First-principles data

Crystal, Space group, System, Theory, Remark, Result
clean (0001) facet of α-phase Al2O3, -, "ordered monolayer of the sulfonic acid C6H6O3S (R-SO3H → RSO3* + H*, R = phenyl, H* on a surface anion), packing density 3.41 molecules/nm², 2 per supercell", r²SCAN+rVV10 on rev-vdW-DF2 geometries, this kind of calculation missed its lab check; such changes were mostly too negative, "vacuum level shift ΔE_vac on coating, excluding band bending -0.53 eV"
α-AlF3(01-12) with one added AlF3 unit, -, "ligand transfer F* + AlCl(CH3)2 → CH3* + AlFCl(CH3), which hands CH3 to the added Al atom (originally bonded to 5 F), 1.92 nm² cell", r²SCAN+rVV10, -, "ZPE correction to Ea (from the adsorbed state) -0.02 eV; zero-point correction to the apparent activation barrier, measured from the separated reactants 0.04 eV; ZPE contribution to the adsorption energy of the unreacted adsorbed state 0.06 eV; ZPE correction to the reaction energy (separated reactants → separated products) 0.00 eV"
a-HfO2 (6.7 OH/nm²), -, "reaction O-H* + Hf(OtBu)4 → O-Hf(OtBu)3* + tBuOH (Hf(OtBu)4 = tetrakis(tert-butoxo)hafnium), lateral cell area: 2.39 nm²", r²SCAN+rVV10, not checked against measurements; includes a surface proton's move; one patch of a glass that a learned potential made, "ΔE, separated reactants → adsorbed products -2.23 eV; reaction energy including product desorption, relative to the separated reactants -1.41 eV; ΔE_des (gaseous product) 0.82 eV"
gas-phase dissociative ionization e⁻ + Ga(NMe2)3 → Ga(NMe2)2⁺ + NMe2 + 2 e⁻, -, -, ωB97M-V//ωB97X-D3(BJ), not checked against measurements, reaction threshold energy from thermochemistry at 0 K 9.37 eV
amorphous InGaZnO4 cooled from the melt at 270 K/ps, -, "Ga atom (neighbours O at 1.79, 1.83, 1.85 and 1.99 Å; nearest metal Ga at 2.72 Å; 3.15 Å from the defect) at an O vacancy (charge +2; the missing O was bonded to 2 In and 1 Ga; nearest metals In at 2.6 Å, In at 2.6 Å, Zn at 2.8 Å, In at 2.9 Å and Ga at 3.1 Å)", r²SCAN, "not checked against measurements; a learned potential made the glass; without the cell's charged background, about 0.2 eV higher per unit of positive charge; with the core hole its sign may differ", initial-state chemical shift of the Ga 1s binding energy from its mean in the defect-free film 0.84 eV; defect-induced initial-state shift in the Ga 1s binding energy of the same atom 0.53 eV
Sb4 cluster on H-terminated Si(111) (one H per top Si atom), -, "putative global minimum, unreacted with the surface", HSE06+D3(BJ)//r²SCAN+rVV10, the same calculation in r2SCAN+rVV10 missed its lab check, binding energy per atom relative to free atoms (positive = bound) 2.45 eV
orthorhombic ZrSi2, Cmcm, "zirconium atoms randomly occupying silicon lattice sites, Si-site fraction 9%, overall site fraction 5.9/100, no phonons, direction-averaged", PBEsol + Kubo-Greenwood, not checked against measurements; the lattice partly rebuilt itself on relaxing, ρ_res 185 μΩ cm; residual electrical resistivity normalized by defect concentration 31 μΩ cm per % of sites
C6* (chain) → CCCCC* + C* on Si-terminated NiSi2(111), -, chain-C6: a chain of bare carbon atoms, rev-vdW-DF2, not checked against measurements; the surface itself rearranges, energy of reaction with all species adsorbed separately 1.90 eV
zincblende GaAs, -, "interstitial titanium, at the energy minimum of the migration path", GGA-PBEsol, the same calculation in r2SCAN missed its lab check, "relaxation volume ΔV_rel of the +2 charge state, Fermi energy at the valence band edge 14.4 Å3; relaxation volume for q = +2, EF at the CBM 48.7 Å3"
Cu2O(100) with 5.6 bridging OH per nm² (a model of copper's native oxide), -, "reaction O-H* + MoCl5 → O-MoCl4* + HCl at a full inhibitor layer of acetylacetone (enol) (bound by Hacac + OH* → C5H7O2* + H2O; 2.8 per nm²), less one molecule per cell,, 1.43 nm² cell, gas at 10 Pa", transition-state theory on rev-vdW-DF2//r²SCAN+rVV10, not checked against measurements; an unconfirmed saddle; with estimated vibrations, "Arrhenius activation energy at 400 °C, relative to the adsorbed state 0.90 eV; log10 of the rate constant from the adsorbed state in s⁻¹ at 400 °C 6.5; log10 of the fraction of impinging molecules that react at 400 °C 0.0"
N at the coincidence-site interface joining Rh(111) to TiN(001), -, "1.00 nm² of interface per solute atom, surface cell ratio 16:11, relative rotation 4.3°, residual TiN strain 2.4% / -0.8%", GGA-PBEsol, "not checked against measurements; an idealized interface, with no sites tried inside the TiN", "solute binding energy at the most stable site relative to an interstitial site in bulk Rh, negative if bound -0.84 eV"
Bi adatom on free-standing O-doped 1H-TaS2 monolayer (one upper-face S replaced by O), -, saddle-point geometry for through-sheet diffusion, rev-vdW-DF2, -, h above the central plane of the sheet -1.22 angstrom; net Bader charge of Bi 0.90 e; Hirshfeld spin moment of Bi 0.00 μ_B; total magnetic moment 0 μ_B; shortest Bi–S distance d_min 2.50 angstrom; shortest Bi–Ta distance d_min 2.94 angstrom
a-SiO2 (4.1 OH/nm²), -, "WCl5 adsorbed on a full inhibitor layer of (dimethylamino)trimethylsilane (bound by SiMe3(NMe2) + H* → SiC3H9* + C2H7N; 2.8 per nm²), less one molecule per cell,, lateral cell area: 1.45 nm²", rev-vdW-DF2//r²SCAN+rVV10, not checked against measurements; one patch of a glass that a learned potential made; the slab has a lower form, E_ads of the molecule (negative = bound) -0.65 eV
aqueous [Ge(H3SiO4)(OH)4]⁻ ion, -, "trigonal bipyramidal, singlet, ligand bound by 1 O, protonated at O ×3; ligand, in any protonation state: silicate", ωB97M-V/SMD//B3LYP-D4 with no outer waters, -, highest occupied orbital eigenvalue εH -10.604 eV; energy of the lowest unoccupied molecular orbital (which may be diffuse) 0.581 eV; implicit solvation energy -293.0 kJ/mol; dipole moment relative to the centre of mass 7.02 D
amorphous phase of In-Ga-Zn-O with 1:3:2 cation stoichiometry, -, "Zn atom (bonded to 5 O; 3.66 Å from the defect) at interstitial H (charge -1; as a hydroxyl; nearest metals Ga at 2.4 Å, Zn at 2.5 Å, In at 3.1 Å, Ga at 3.4 Å and Zn at 3.7 Å)", LAK on r²SCAN geometries, "such values missed their lab check; a learned potential made the glass; it may ionize in a larger cell; metals trap two of the electrons, and in HSE06 such forms are almost never as stable as charge +1", ⁶⁷Zn NMR quadrupolar coupling parameter C_Q -14.0 MHz
"dissociative electron ionisation of an isolated FeF2(CO)4 molecule into FeF2(CO)3⁺, neutral CO and 2 outgoing electrons", -, -, r²SCAN-D4//ωB97X-D3(BJ), not checked against measurements; a ground state's spin is unsure, reaction threshold energy from thermochemistry at 0 K 9.81 eV
"loss of one Br atom from adsorbed MoOBr3 to the Mo(110) surface, leaving MoOBr2* and Br*, at a carbon precoverage of 8.9 atoms per nm²", -, simulation cell of 1.12 nm² in the surface plane, harmonic transition-state theory on rev-vdW-DF2, this method missed its lab check on clean surfaces' barriers; the surface itself rearranges; an adsorbed state may be short-lived; the layer has a lower arrangement that the search missed; may include a further rebuilding of the surface, log10 k_fwd (s⁻¹) at 200 °C 12.2; log10 k_fwd (s⁻¹) at 300 °C 12.3; log10 k_fwd (s⁻¹) at 400 °C 12.3
reaction COH* → OH* + C* on Si-terminated hexagonal MoSi2(10-11), -, -, harmonic transition-state theory on r²SCAN+rVV10//rev-vdW-DF2, the same calculation in rev-vdW-DF2 missed its lab check on barriers, "log10 k_fwd (s⁻¹) at 200 °C 5.6; log10 k_fwd (s⁻¹) at 300 °C 6.8; log10 k_fwd (s⁻¹) at 400 °C 7.6; log10 of the reverse rate coefficient in s⁻¹ per surface site at 300 °C, for unit coverages of the reacting species -8.4"
wurtzite ZnO, -, "substitutional nickel impurity at the zinc site, isotropic average, +1 charge state, 3 unpaired spins, electron-phonon scattering not included", r²SCAN + T-matrix and Boltzmann transport, this method missed its lab check on dopants that give free carriers; the defect's scattering is probably a little low; leaves out scattering by the defect's spin or reorientation, number density of defects degrading the 300 K lattice thermal conductivity by 10% 1.3e+20 cm^-3
gas-phase reaction SiCl3(NHiPr) → SiCl3(NH2) + propene, -, -, ωB97M-V//PBE0-D3(BJ), not checked against measurements, reaction enthalpy at 298 K 73.1 kJ/mol; ΔGr at 298 K and 1 bar 19 kJ/mol; ΔGr at 500 K and 1 bar -20 kJ/mol; ΔGr at 700 K and 1 bar -59 kJ/mol
polar Pca2₁ phase of ZrO2 with 6.25 cat.% Ti, -, "single-domain (111) epitaxial film at +1% in-plane biaxial strain, single Zr30Ti2O64 SQS, 1 ∥ long axis, 3 ∥ polarization defined relative to the fluorite phase", r²SCAN, not checked against measurements, C11 257 GPa; C22 362 GPa; C33 366 GPa; C23 114 GPa; C13 65 GPa; C12 89 GPa
the gas-phase reaction Ga(OMe)3 + H2S → Ga(OMe)2(SH) + MeOH, -, -, CCSD(T)//PBE0-D3(BJ), not checked against measurements, reaction enthalpy at 298 K -34.4 kJ/mol
N on O's site in amorphous In-Ga-Zn oxide (In:Ga:Zn = 1:2:1), -, "at an O site originally bonded to Ga at 1.86 Å, In at 2.06 Å, In at 2.16 Å, Fermi level at the conduction band minimum, against ½N2 and ½O2", HSE, "a learned potential made the glass; not checked against measurements, and a related check on crystals missed; a single hole may be bound too weakly; one site in one model; may include the glass's own relaxation", energy required to form the defect in charge state 0 4.65 eV
"magnesium-doped HfO2 in the polar Pca2_1 phase, Mg on 3.12% of cation sites with compensating V_O on 1.56% of O sites", -, "-2% biaxially strained (001) film, disorder represented by a single Hf31MgO63 SQS, concerted polarization flip, polar and spacer layers exchanging roles", r²SCAN+rVV10, -, transition-state cell volume normalized per cation site 32.18 Å3; calculated bandgap energy (at the transition state) 4.56 eV